[PBEsol] Ru2PtNiSi4 (Amm2): energy of formation = -0.57 eV per atom
[SevenNet-0 (machine-learned potential)] Mn4Sb2AsP (P-3m1): bulk modulus = 76 GPa